Simulation summary

PBEsol+DMFT gives a (110) slab of Pd2NiTe4 [C2/m] (7.6 Å thin film) a highest long-lived on-site d-electron moment in the paramagnetic (PM) phase of 0.060 Bohr magnetons, a largest unscreened (instantaneous) d-shell local moment of 0.987 Bohr magnetons and a m*/m_band of 1.101.
DFT (r2SCAN) gives the (11-20) surface of Mg5Zn [P-6m2] (6.3 Å film) a N(E) within ~0.2 eV of E_F of 0.449 states/eV per atom.
DFT (PBEsol) predicts that a (11-20) slab of CdSn2As2 [R-3m] (6.1 Å thin film) has an electron work function of 4.20 eV.
DFT (r2SCAN) gives a (100) slab of Ir8Co [I4/mmm] (16.1 Å thin film) (remark: doubtful) an electron work function of 4.83 eV.
hybrid DFT (HSE06) gives a (110) slab of LaYPdCu [F-43m] (7.5 Å thin film) (remark: doubtful) a N(E) within ~0.2 eV of E_F of 0.616 states/eV per atom.
DFT (PBEsol) gives neutral oxygen at an interstitial site in TlGeSbBr6 [P312] (supercell size: 27 atoms) a maximum change in position of a host atom of 1.502 Å.
BEEF-vdW gives a (100) slab of Cs2HgClBr3 [Immm] (8.2 Å thin film) (remark: doubtful: it includes the strain energy of another functional's geometry) a surface energy σ of 0.18 J m⁻².
HISS gives a (11-20) slab of SrCu3 [P63/mmc] (10.4 Å thin film) (remark: doubtful: it includes the strain energy of another functional's geometry) a surface energy σ of 0.89 J m⁻².